DFT results

crystal, space group, case, theory, adsorption energy of whole CH4 in r2SCAN [eV]
Co2NiPt3, Cmmm, (131) slab, DFT (r2SCAN), -0.08
Li2IrGa6As7, C2, (101) slab, DFT (r2SCAN), -0.12
Mg5N3, Cmcm, (010) surface, DFT (r2SCAN), -0.10
ErPdCu4, F-43m, (111) slab, DFT (r2SCAN), -0.10